First-principles data

According to LDA, h-BN-like AlN with 33.3% Y substitution on the cation sublattice, layers constrained to be planar (clamped to the wurtzite phase's (0001) plane at +1% biaxial strain, one quasi-random Al32Y16N48 cell) (remark: not checked against measurements) has an energy relative to the wurtzite film of 251.6 meV per formula unit.

According to r²SCAN, layered hexagonal (held flat) AlN with Zr on 6.25% of the cation sites and compensating vacancies on 2.08% of the cation sites (clamped to the wurtzite phase's (0001) plane at +1% biaxial strain, one quasi-random Al44Zr3N48 cell) (remark: not checked against measurements) has an energy relative to the wurtzite film of 269.0 meV per formula unit.

According to PBEsol, layered hexagonal (held flat) AlN with Zn on 8.33% of the cation sites and Zr on 8.33% of the cation sites (clamped to the wurtzite phase's (0001) plane at +1% biaxial strain, one quasi-random Al40Zn4Zr4N48 cell) (remark: not checked against measurements) has an energy relative to the wurtzite film of 256.5 meV per formula unit.

At the LDA level, h-BN-like ZnO with 25% Ca substitution on the cation sublattice, layers constrained to be planar (clamped to the wurtzite phase's (0001) plane at +1% biaxial strain, one quasi-random Zn36Ca12O48 cell) (remark: not checked against measurements) shows an energy relative to the wurtzite film of 135.0 meV per formula unit.

At the r²SCAN level, (Mg, Ti) co-doped layered hexagonal GaN with 8.33% Mg and 8.33% Ti on the cation sites, layers held flat (clamped to the wurtzite phase's (0001) plane at +2% biaxial strain, one quasi-random Ga40Mg4Ti4N48 cell) (remark: not checked against measurements) shows an energy relative to the wurtzite film of 359.6 meV per formula unit.

According to LDA, (Zn, Hf) co-doped layered hexagonal AlN with 16.7% Zn and 16.7% Hf on the cation sites, layers held flat (clamped to the wurtzite phase's (0001) plane at -2% biaxial strain, one quasi-random Al32Zn8Hf8N48 cell) (remark: not checked against measurements) has an energy relative to the wurtzite film of 432.7 meV per formula unit.

According to HSE06 on r²SCAN+rVV10 geometries, (Mg, Si) co-doped layered hexagonal AlN with 16.7% Mg and 16.7% Si on the cation sites, layers held flat (clamped to the wurtzite phase's (0001) plane at +3% biaxial strain, one quasi-random Al32Mg8Si8N48 cell) (remark: not checked against measurements) has an energy relative to the wurtzite film of 236.7 meV per formula unit.

According to PBEsol, h-BN-like AlN with 6.25% Hf and 2.08% compensating vacancies on the cation sublattice, constrained to be planar (clamped to the wurtzite phase's (0001) plane at +1% biaxial strain, one quasi-random Al44Hf3N48 cell) (remark: not checked against measurements) has an energy relative to the wurtzite film of 251.8 meV per formula unit.